an extra Cl atom in amorphous WN, in one cell, at the most stable site, with nearby atoms W 2.44, W 2.47, W 2.48, N 2.63, N 2.70, N 2.79, W 3.00 Å away, without zero-point energy
functional: r²SCAN
remark: not checked against measurements; a most stable site has a host atom moved to another place, and a lower one may have been missed; a learned potential made the glass
solution energy per atom at the most stable site relative to Cl2 gas: 0.26 eV

surface reaction CHCHCHCHCHO(ads) + O(ads) → CHCHCCHCHO(ads) + OH(ads) on Cu(111)
functional: rev-vdW-DF2
stretched C-H bond length in the TS geometry (bond breaking): 1.41 Å
forming H-O bond distance at the TS: 1.28 Å
imaginary frequency of the transition state (magnitude, rigid slab): 1498 cm^-1
transition-state net Bader charge of the adsorbate: -1.73 e
zero-point vibrational energy correction to the forward reaction barrier: -0.14 eV

the reaction SiH2N(C(CH3)(NCH3))(CH3)* → SiHN(C(CH3)(NCH3))(CH3)* + H* on Sc/Si-terminated ScSi(010) (axes c < a < b)
functional: RPBE//rev-vdW-DF2
remark: not checked against measurements; the program warned about an electronic state
ΔE of reaction with adsorbates at infinite separation: -0.22 eV

MoOF4 adsorbate on Mo(321)
functional: RPBE//rev-vdW-DF2
remark: the same calculation in rev-vdW-DF2 missed its lab check; some starts fell apart, so it may be short-lived
energy of adsorption (negative = exothermic): -2.74 eV
formation energy w.r.t. Mo(s) + HF(g) + H2O(g) + H2(g): -4.00 eV

the reaction Al(C2H5)3* → Al(C2H5)2* + C2H5* on Al-terminated Al3Ti(110)
functional: r²SCAN+rVV10//rev-vdW-DF2
remark: the same calculation in rev-vdW-DF2 missed its lab check; it probably has a faster way to split; no saddle, as the path falls straight to the products; a reactant or product has no intact minimum; further bonds break past the saddle
apparent barrier along the proposed path, referenced to the gas-phase reactant: -1.21 eV

first intermediate in the aqueous cleavage of the Si-O bond of SiF3-OB(OH)2 (a cluster model of borosilicate glass) by water (helped by H3PO4), 3 further explicit waters, etchant at 1 mol/L, associative path; at this point: adduct
functional: ωB97M-V/SMD//B3LYP-D4
bond order (Wiberg) of the Si–O linkage to the departing fragment: 0.66
IAO partial charge of the central Si: 2.05 e
IAO charge on the leaving O: -0.87 e

bare ruthenium(0001), reaction Ru(EtCp)2 → C14H17Ru* + H* (by C-H scission; Ru(EtCp)2 = bis(ethylcyclopentadienyl)ruthenium) at a full inhibitor layer of methoxytrimethylsilane (bound by SiMe3(OMe) → SiC4H11O* + ½ H2; 2.5 per nm²), cell footprint 1.57 nm²
functional: r²SCAN+rVV10
remark: not checked against measurements; an unconfirmed saddle
TS energy relative to separated reactants: 0.69 eV
ETS − EIS, with the adsorbed state as initial state (IS): 1.39 eV
inhibitor-induced shift in transition-state energy (inhibited minus uninhibited surface, each at its best site): 2.98 eV

amorphous MoO3 with 4.1 OH per nm² (a model of molybdenum's native oxide), reaction SiMe3(NMe2) → SiMe3* + NMe2* (SiMe3(NMe2) = (dimethylamino)trimethylsilane), 1.46 nm² cell
functional: r²SCAN+rVV10
remark: this method missed its lab check on barriers; a lower, reacted state exists; an electron probably moves on adsorption; one patch of a glass that a learned potential made; the adsorbed molecule is an ion
ETS − EIS, with the adsorbed state as initial state (IS): 1.10 eV

oxygen-vacancy–hydrogen complex near the amorphous SiO2/amorphous InGaZnO4 interface (model no. 2), 0.4 Å into the a-SiO2 from interface 1
functional: HSE06
remark: one site in one model; includes a wider rearrangement of the stack; the passivant doesn't stay bonded at the defect; an unsure charge correction; its depth differs with its charge; not checked against measurements
energy to release H to an interstitial site 5.0 Å into amorphous SiO2, Fermi level at the VBM of amorphous InGaZnO4: 1.69 eV

(111) face of bare iridium, ordered monolayer of the thiol C8H18S (R-SH → RS* + ½ H2, R = octyl), coverage 3.93 molecules nm⁻², 1 per surface cell
functional: optB88-vdW on rev-vdW-DF2 geometries
remark: not checked against measurements; noisy by about 0.05 eV
work function of the unfunctionalized surface: 5.77 eV

the Σ13 (431)[-111] symmetric tilt grain boundary in bcc W
functional: r²SCAN
largest interstitial site radius, taken to the nearest atomic centre rather than the atom's surface: 2.10 Å

non-crystalline InGaZnO4 formed by cooling at 3 kelvin per picosecond, O atom (bonded to 1 In, 1 Ga and 1 Zn; to 2 In, 1 Ga and 1 Zn without the defect; 2.91 Å from the defect) at an O vacancy holding two H (charge 0; as two H on metals; the missing O was bonded to 1 In, 1 Ga and 1 Zn; nearest metals Zn at 2.1 Å, In at 2.1 Å, Zn at 2.7 Å, Ga at 3.0 Å and Ga at 3.1 Å)
functional: r²SCAN
remark: not checked against measurements; a learned potential made the glass; with the core hole its sign may differ
ΔEB(O 1s, initial state) with respect to the pristine-film O average: -0.22 eV
initial-state chemical shift of the O 1s XPS binding energy from the same atom's defect-free value: -0.61 eV